Calculated properties

In2Br5Cl [P1] / DFT-LDA / CBM effective mass 0.37 m₀